When Y2C electride (R-3m) is calculated with vdW-DF2, the net magnetization is 0.09 μB per atom.
When PaOBr (P2/m, no. 10) is calculated with r²SCAN+rVV10, the net magnetization is 0.00 μB per atom.